| Formula | System | Theory | Remark | Infrared intensity (per cell, field normal to the surface) [km/mol] |
|---|---|---|---|---|
| α-cristobalite SiO2(101) with 4.9 single silanols per nm² | band of the Si-O stretch of O bonded to Ru and Si (one mode per cell) at the reacting site before the step O-Ru(EtCp)* + N2H4 → O-Ru(NHNH2)* + EtCpH (earlier: Ru(EtCp)(dmpd) binds at O-H and loses dmpd as Hdmpd; dmpd = 2,4-dimethylpentadienyl), 1.6 nm² cell | r2SCAN+rVV10 | not checked against measurements | 190 |
| amorphous InGaZnO4 with 6.9 OH per nm² | band of the torsion of OH bonded to Ga (one mode per cell) at the reacting site before the step O-HfCl3* + H2O → O-HfCl2(OH)* + HCl (earlier: HfCl4 binds at O-H and loses Cl as HCl), 1.2 nm² cell | rev-vdW-DF2 | not checked against measurements; one small patch, and a learned potential made the glass; other bonds also changed, which the equation doesn't show | 6.8 |
| hydroxylated (0001) surface of α-Al2O3 at a bridging OH coverage of 15.3 nm⁻² | band of the Hf-O stretch of O bonded to two Al and Hf (mixed with the Al-O stretch of O bonded to two Al and Hf; one mode per cell) at the reacting site after the step O-H* + HfBr4 → O-HfBr3* + HBr, 1.4 nm² supercell | PBEsol | not checked against measurements; the product may have lower forms | 120 |
| (0001) face of beta-Si3N4 carrying 6.0 NH2 sites and 6.0 NH sites per nm² | band of the rock of NH2 bonded to Si (mixed with the motion of the slab's own bonds; 7 modes per cell) at the reacting site before the step N-H* + MoCl5 → N-MoCl4* + HCl, 1.5 nm² supercell | rev-vdW-DF2 | not checked against measurements | 9.6 |
| bare Si(001)-2×1 | band of the antisymmetric Si-C stretch of C bonded to four Si (mixed with the rock of SiH3 bonded to C; one mode per cell) at the reacting site after the step SiH4(g) → SiH3* + H* (at the two atoms of one dimer (bare Si and bare C)), 2.4 nm² supercell | r2SCAN+rVV10 | not checked against measurements; the structure has an imaginary mode, so may not be a minimum; the product may have lower forms | 0.0 |
| hydroxylated m-HfO2(-111) with 2.3 terminal and 2.3 bridging OH groups per nm² | band of the S-O stretch of O bonded to S (one mode per cell) at the reacting site after the step OH* + MeSO3H → O3SMe* + H2O, 1.3 nm² supercell | rev-vdW-DF2 | not checked against measurements; the product may have lower forms | 33 |
| clean Mo(110) surface | band of the up-and-down vibration of H bonded to three Mo (mixed with the in-plane vibration of H bonded to three Mo; one mode per cell) at the reacting site after the step Me* → CH2* + H* (earlier: Me is adsorbed alone), 1.1 nm² supercell | r2SCAN+rVV10 | not checked against measurements; the product may have lower forms | 1.1 |